- interstitial O near the interface of amorphous HfO2 on monolayer WSe2, 0.2 Å into the monolayer WSe2 from interface 1, bonded to 1 Hf + 1 Se at charge 0, bonded to 3 Hf at charge -2: HSE06+D3(BJ) (remark: one site in one model; this method missed its lab check) Fermi contact coupling of 183W at the atom carrying the most spin, charge state -1 109.3 MHz